MgGeO₃ (P2₁/m), for T = 600 K by r2SCAN+rVV10 -> lattice thermal conductivity along the a axis 7.2 W m-1 K-1, κ_lat (b axis) 18 W m-1 K-1, κ_L,c 2.8 W m-1 K-1
BaMn(AsO₄)₂ (C2/m), for T = 600 K by r2SCAN+U -> lattice thermal conductivity along the a axis 1.3 W m-1 K-1, κ_lat (b axis) 2.1 W m-1 K-1, κ_L,c 0.94 W m-1 K-1
TiMnIrSn (F-43m), for T = 600 K by r²SCAN -> lattice heat conductivity 1.8 W m-1 K-1, phonon thermal conductivity of the isotopically pure crystal 1.8 W m-1 K-1, lattice contribution to the thermal conductivity with 100 nm grains 1.5 W m-1 K-1, phonon thermal diffusivity D_ph 0.70 mm²/s, C_V 2.57 MJ/(m³ K), heat-capacity-weighted anharmonic phonon linewidth as a percentage of frequency 6.2
ordered AgGa₀.₅Al₀.₅Te₂ (I-4), for T = 300 K by r2SCAN+rVV10 -> lattice heat conductivity 1.6 W m-1 K-1, phonon thermal conductivity of the isotopically pure crystal 1.6 W m-1 K-1, lattice contribution to the thermal conductivity with 100 nm grains 0.96 W m-1 K-1, phonon thermal diffusivity D_ph 1.2 mm²/s, C_V 1.31 MJ/(m³ K), heat-capacity-weighted anharmonic phonon linewidth as a percentage of frequency 2.9
K₂Zr(BO₃)₂ (R-3m), for T = 600 K by r²SCAN -> lattice thermal conductivity along the a axis 2.5 W m-1 K-1, κ_lat (b axis) 2.5 W m-1 K-1, κ_L,c 1.1 W m-1 K-1
Ba₂FeScO₅ (P2₁/m), for T = 300 K by r2SCAN+U -> lattice thermal conductivity along the a axis 2.5 W m-1 K-1, κ_lat (b axis) 3.6 W m-1 K-1, κ_L,c 2.6 W m-1 K-1
LaOI (P4/nmm), at 300 K by r2SCAN+rVV10 -> lattice heat conductivity 6.0 W m-1 K-1, phonon thermal conductivity of the isotopically pure crystal 6.0 W m-1 K-1, lattice contribution to the thermal conductivity with 100 nm grains 4.2 W m-1 K-1, phonon thermal diffusivity D_ph 4.2 mm²/s, C_V 1.43 MJ/(m³ K), heat-capacity-weighted anharmonic phonon linewidth as a percentage of frequency 1.5
MgAl10O16 (R3m), at 600 K by r²SCAN -> lattice heat conductivity 11 W m-1 K-1, phonon thermal conductivity of the isotopically pure crystal 11 W m-1 K-1, lattice contribution to the thermal conductivity with 100 nm grains 8.3 W m-1 K-1, phonon thermal diffusivity D_ph 2.9 mm²/s, C_V 3.93 MJ/(m³ K), heat-capacity-weighted anharmonic phonon linewidth as a percentage of frequency 1.9
NaMnAs (P4/nmm), for T = 300 K by r²SCAN -> lattice heat conductivity 4.5 W m-1 K-1, phonon thermal conductivity of the isotopically pure crystal 4.5 W m-1 K-1, lattice contribution to the thermal conductivity with 100 nm grains 3.4 W m-1 K-1, phonon thermal diffusivity D_ph 2.4 mm²/s, C_V 1.92 MJ/(m³ K), heat-capacity-weighted anharmonic phonon linewidth as a percentage of frequency 1.2
Cs4Ni3F10 (Cmce), at 300 K by r2SCAN+U -> lattice heat conductivity 0.99 W m-1 K-1, phonon thermal conductivity of the isotopically pure crystal 0.99 W m-1 K-1, lattice contribution to the thermal conductivity with 100 nm grains 0.87 W m-1 K-1, phonon thermal diffusivity D_ph 0.48 mm²/s, C_V 2.08 MJ/(m³ K), heat-capacity-weighted anharmonic phonon linewidth as a percentage of frequency 4.6
La₂MoO₆ (I4₁/acd), for T = 300 K by r²SCAN -> lattice thermal conductivity along the a axis 3.5 W m-1 K-1, κ_lat (b axis) 3.5 W m-1 K-1, κ_L,c 2.4 W m-1 K-1
BiMg₂FeO₆ (R3), for T = 600 K by r2SCAN+U -> lattice thermal conductivity along the a axis 4.0 W m-1 K-1, κ_lat (b axis) 4.0 W m-1 K-1, κ_L,c 4.2 W m-1 K-1
olivine-type Ca₂SiS₄, for T = 600 K by r²SCAN -> lattice thermal conductivity along the a axis 1.4 W m-1 K-1, κ_lat (b axis) 1.9 W m-1 K-1, κ_L,c 2.7 W m-1 K-1
SrIn2Se4 (Cccm), at 300 K by r2SCAN+rVV10 -> lattice thermal conductivity along the a axis 2.6 W m-1 K-1, κ_lat (b axis) 1.4 W m-1 K-1, κ_L,c 1.4 W m-1 K-1
MgCd₂O₃ (Cmc2₁), for T = 300 K by r²SCAN -> lattice heat conductivity 8.8 W m-1 K-1, phonon thermal conductivity of the isotopically pure crystal 9.1 W m-1 K-1, lattice contribution to the thermal conductivity with 100 nm grains 4.9 W m-1 K-1, phonon thermal diffusivity D_ph 3.8 mm²/s, C_V 2.30 MJ/(m³ K), heat-capacity-weighted anharmonic phonon linewidth as a percentage of frequency 1.3
ZnB₂O₄ (C2/c), for T = 600 K by r²SCAN -> lattice thermal conductivity along the a axis 3.5 W m-1 K-1, κ_lat (b axis) 4.9 W m-1 K-1, κ_L,c 8.3 W m-1 K-1
LaSiF₇ (P2₁/c), for T = 300 K by r²SCAN -> lattice heat conductivity 1.7 W m-1 K-1, phonon thermal conductivity of the isotopically pure crystal 1.7 W m-1 K-1, lattice contribution to the thermal conductivity with 100 nm grains 1.4 W m-1 K-1, phonon thermal diffusivity D_ph 0.70 mm²/s, C_V 2.39 MJ/(m³ K), heat-capacity-weighted anharmonic phonon linewidth as a percentage of frequency 3.8
CsLaZnTe₃ (Cmcm), for T = 300 K by r2SCAN+rVV10 -> lattice heat conductivity 0.87 W m-1 K-1, phonon thermal conductivity of the isotopically pure crystal 0.88 W m-1 K-1, lattice contribution to the thermal conductivity with 100 nm grains 0.74 W m-1 K-1, phonon thermal diffusivity D_ph 0.82 mm²/s, C_V 1.06 MJ/(m³ K), heat-capacity-weighted anharmonic phonon linewidth as a percentage of frequency 3.1
AgNiAlF₆ (P-31c), for T = 300 K by r2SCAN+U -> lattice heat conductivity 2.2 W m-1 K-1, phonon thermal conductivity of the isotopically pure crystal 2.2 W m-1 K-1, lattice contribution to the thermal conductivity with 100 nm grains 2.0 W m-1 K-1, phonon thermal diffusivity D_ph 0.85 mm²/s, C_V 2.59 MJ/(m³ K), heat-capacity-weighted anharmonic phonon linewidth as a percentage of frequency 2.7
AgMgF₆ (P-1), for T = 300 K by r²SCAN -> lattice heat conductivity 6.0 W m-1 K-1, phonon thermal conductivity of the isotopically pure crystal 6.0 W m-1 K-1, lattice contribution to the thermal conductivity with 100 nm grains 4.8 W m-1 K-1, phonon thermal diffusivity D_ph 2.1 mm²/s, C_V 2.81 MJ/(m³ K), heat-capacity-weighted anharmonic phonon linewidth as a percentage of frequency 3.0
BiAlO₃ (Pmc2₁), for T = 300 K by r²SCAN -> lattice heat conductivity 4.4 W m-1 K-1, phonon thermal conductivity of the isotopically pure crystal 4.4 W m-1 K-1, lattice contribution to the thermal conductivity with 100 nm grains 3.1 W m-1 K-1, phonon thermal diffusivity D_ph 1.7 mm²/s, C_V 2.67 MJ/(m³ K), heat-capacity-weighted anharmonic phonon linewidth as a percentage of frequency 4.0
SrSn₄Se₈ (R-3m), for T = 300 K by r2SCAN+rVV10 (remark: metallic, and in good metals electrons carry most of the heat; the lattice part leaves out scattering by electrons, so may be too high) -> lattice thermal conductivity along the a axis 1.4 W m-1 K-1, κ_lat (b axis) 1.4 W m-1 K-1, κ_L,c 0.69 W m-1 K-1
olivine-type CaYGaO₄ (Pnma), for T = 300 K by r²SCAN -> lattice thermal conductivity along the a axis 7.8 W m-1 K-1, κ_lat (b axis) 11 W m-1 K-1, κ_L,c 10 W m-1 K-1
NaSnN (P6₃mc), for T = 600 K by r2SCAN+rVV10 -> lattice heat conductivity 6.9 W m-1 K-1, phonon thermal conductivity of the isotopically pure crystal 7.2 W m-1 K-1, lattice contribution to the thermal conductivity with 100 nm grains 5.4 W m-1 K-1, phonon thermal diffusivity D_ph 3.0 mm²/s, C_V 2.31 MJ/(m³ K), heat-capacity-weighted anharmonic phonon linewidth as a percentage of frequency 3.0